First-principles data

| formula | system | functional | remark | net charge on the reacting In atom from Bader analysis of the transition state [e] | net charge on the reacting P atom from Bader analysis of the transition state [e] | net charge on the reacting Zn atom from Bader analysis of the transition state [e] | net charge on the reacting C atom from Bader analysis of the transition state [e] |
|---|---|---|---|---|---|---|---|
| adsorbate-free InP(110) | reaction Zn(C2H5)2(g) → ZnC2H5* + C2H5* (dissociative adsorption; ZnC2H5 goes to the P atom and C2H5 to the In atom) at two top atoms that face each other across a trough (bare In and bare P), periodic cell with a 1.47 nm² cross section | r2SCAN+rVV10 | charges from the smooth valence density | 0.95 | -0.91 | 0.76 | -0.46 |